DFT results

Task: estimate the r2SCAN+rVV10 result for the Zn(10-10)/1L-MoTe2 contact.
Answer: change in vacuum level upon adsorption of the 2D material -0.0257 eV

Q: What does r2SCAN+rVV10 with HSE06 band edges give for rhombohedral RbTmO2(0001) covered by fcc Ag(111) (remark: this method failed a lab check: a barrier's change between two metals on one substrate; 4f levels left out)?
A: The n-type barrier height is 4.37 eV and the p-type barrier height is 0.746 eV.

Q: What does r2SCAN+rVV10 give for Cmcm CsCuO(110) on P-3m1 BaMg2As2(0001)?
A: The ideal work of separation is 0.494 J/m^2, the shortest interfacial contact distance is 1.98 Å and the potential step due to the interface dipole is -2.53 eV.

Task: estimate the r2SCAN+rVV10 with HSE06 band edges result for hexagonal LiO(0001) covered by orthorhombic Y3Ge4(001) (remark: this method failed a lab check: a barrier's change between two metals on one substrate).
Answer: n-type barrier height 2.23 eV and p-type barrier height 2.13 eV